Simulation summary

Task: estimate the r2SCAN+rVV10 result for a 2D sheet of Mo3Se4S2 (remark: doubtful: it includes the strain energy of another functional's geometry).
Answer: energy of mixing from MoSe2 and MoS2 as such sheets -1.891 meV/atom

Q: What does GGA-PBEsol give for a sheet of Mo3Se5S (remark: doubtful: it includes the strain energy of another functional's geometry)?
A: The energy of mixing from MoSe2 and MoS2 as such sheets is -0.468 meV/atom.

Task: estimate the GGA-PBEsol result for a 2D sheet of Mo3SeS5 (remark: doubtful: it includes the strain energy of another functional's geometry).
Answer: energy of mixing from MoSe2 and MoS2 as such sheets -0.563 meV/atom